Calculated properties

YTaCl8 (P2) by PET-OMat-S+D3(BJ) (machine-learned potential) => bulk elastic modulus 11 GPa
Cd2STe (No. 156) by DFT (PBE) => bulk elastic modulus 42 GPa